DFT results

r2SCAN meta-GGA gives an In atom (bonded to 6 O; 2.61 Å from the defect) at interstitial H (charge +1; as a hydroxyl; nearest metals Zn at 2.3 Å, Ga at 2.4 Å, Zn at 2.4 Å, In at 2.6 Å and Zn at 2.7 Å) in amorphous InGaZnO4 quenched at 3 K/ps (remark: not checked against measurements; a learned potential made the glass; without the cell's charged background, about 0.2 eV higher per unit of positive charge; with the core hole its sign may differ) an In 1s BE shift (initial state only) vs. mean In BE of the defect-free film of -0.06 eV and an initial-state ΔBE(In 1s) vs. the same atom without the defect of 0.18 eV.